1. Fr2VI6 (R-3m): r2SCAN+U+rVV10 mean interband ε2 from 800 to 2500 nm 1.0
2. BaZn2AlSi (I4mm): DFT-r2SCAN mean interband ε2 from 800 to 2500 nm 22
3. Pd8AlGe2 (Immm): DFT-r2SCAN mean interband ε2 from 800 to 2500 nm 36
4. Sc2AgC (R-3m): DFT-r2SCAN mean interband ε2 from 800 to 2500 nm 17
5. Sr2Ga7Sn (P-4m2): DFT-r2SCAN mean interband ε2 from 800 to 2500 nm 25
6. Nb2NiSe4S2 (C2/m): r2SCAN+rVV10 mean interband ε2 from 800 to 2500 nm 6.4
7. LiMgHf2Rh4 (R-3m): DFT-r2SCAN mean interband ε2 from 800 to 2500 nm 48
8. Ni2RhPd (Pmmm): DFT-r2SCAN mean interband ε2 from 800 to 2500 nm 58
9. Cu2CoTe3 (C2/m): DFT-r2SCAN mean interband ε2 from 800 to 2500 nm 24
10. IrPd4In5 (P4/mmm): DFT-r2SCAN mean interband ε2 from 800 to 2500 nm 17
11. BaLaS2 (R-3m): r2SCAN+rVV10 mean interband ε2 from 800 to 2500 nm 1.2
12. V2MoB2 (P4/mbm): DFT-r2SCAN mean interband ε2 from 800 to 2500 nm 44
13. YRhAg2 (I4/mmm): DFT-r2SCAN mean interband ε2 from 800 to 2500 nm 17
14. YAu2Si2 (P4/nmm): DFT-r2SCAN mean interband ε2 from 800 to 2500 nm 23
15. NiPdPtCu (P4mm): DFT-r2SCAN mean interband ε2 from 800 to 2500 nm 50
16. HfMnRu2 (P4/mmm): DFT-r2SCAN mean interband ε2 from 800 to 2500 nm 32
17. Tl5Te3 (I4/mcm): r2SCAN+rVV10 mean interband ε2 from 800 to 2500 nm 11
18. Sc4SiAsS2 (P2/m): DFT-r2SCAN mean interband ε2 from 800 to 2500 nm 6.8
19. Mn2GaC (R-3m): DFT-r2SCAN mean interband ε2 from 800 to 2500 nm 30
20. CuCoIrS4 (Imma): DFT-r2SCAN mean interband ε2 from 800 to 2500 nm 11
21. Hf4Ag3Au (P4mm): DFT-r2SCAN mean interband ε2 from 800 to 2500 nm 14
22. La6MgRu2 (C2/m): DFT-r2SCAN mean interband ε2 from 800 to 2500 nm 47
23. MgAuGe (F-43m): DFT-r2SCAN mean interband ε2 from 800 to 2500 nm 12
24. Rh2PtSn2 (Cmc2_1): DFT-r2SCAN mean interband ε2 from 800 to 2500 nm 33